First-principles data

A neutral zinc-site vacancy (site 4 of 6) in ordered ZnS0.5Se0.5 (space group No. 156) (48-atom cell) was studied in DFT (PBEsol), where its mean outward displacement of first-shell atoms from the defect site equals -0.079 Å and its largest displacement of a host atom equals 0.254 Å.
Within DFT (PBE), a neutral Al-on-In antisite in InAlN2 (space group Pmn21) (32-atom cell) is found to have a mean outward displacement of first-shell atoms from the defect site of -0.212 Å and a largest displacement of a host atom of 0.240 Å.
A neutral zinc-on-magnesium antisite defect in Mg2HgZnO4 (space group No. 123) (32-atom cell) was studied in r2SCAN meta-GGA, where its mean outward displacement of first-shell atoms from the defect site equals 0.015 Å and its largest displacement of a host atom equals 0.184 Å.
Within DFT (PBEsol), a neutral scandium-site vacancy in ordered Ga0.25Sc0.75N (space group No. 215) (32-atom cell) is found to have a mean outward displacement of first-shell atoms from the defect site of 0.251 Å and a largest displacement of a host atom of 0.278 Å.
A neutral silicon-site vacancy (site 12 of 13) in ordered Ge0.1875Si0.8125 (space group No. 8) (32-atom cell) was studied in DFT (PBEsol), where its mean outward displacement of first-shell atoms from the defect site equals -0.208 Å and its largest displacement of a host atom equals 0.422 Å.
Within DFT (PBEsol), a neutral Ti-on-Co antisite in C15 TiCo2 (space group Fd-3m) (24-atom cell) is found to have a mean outward displacement of first-shell atoms from the defect site of 0.019 Å and a largest displacement of a host atom of 0.086 Å.
Within DFT (PBEsol), a neutral magnesium-site vacancy (site 2 of 3) in Mg3Zn4O7 (space group No. 160) (42-atom cell) is found to have a mean outward displacement of first-shell atoms from the defect site of 0.287 Å and a largest displacement of a host atom of 0.322 Å.
Within DFT (PBEsol), a neutral tin-site vacancy in Li4Au2SiSn (space group No. 160) (32-atom cell) is found to have a mean outward displacement of first-shell atoms from the defect site of -0.139 Å and a largest displacement of a host atom of 0.781 Å.
Within r2SCAN+D3(BJ), a neutral sulfur-on-molybdenum antisite defect (site 4 of 4) in Mo4S6TeSe (space group No. 8) (24-atom cell) is found to have a mean outward displacement of first-shell atoms from the defect site of 0.109 Å and a largest displacement of a host atom of 0.364 Å.
Within DFT (PBE), a neutral N vacancy (next to 3 Sn) in Sn3Ge3N8 (space group R3) (28-atom cell) is found to have a mean outward displacement of first-shell atoms from the defect site of -0.195 Å and a largest displacement of a host atom of 0.198 Å.
Within DFT (PBE), a neutral W vacancy in WO3 (space group Pm-3m) (32-atom cell) is found to have a mean outward displacement of first-shell atoms from the defect site of 0.027 Å and a largest displacement of a host atom of 0.027 Å.
Within DFT (PBEsol), a neutral Ba-on-Sr antisite in BaSrPt2As2 (space group P-3m1) (24-atom cell) is found to have a mean outward displacement of first-shell atoms from the defect site of 0.045 Å and a largest displacement of a host atom of 0.090 Å.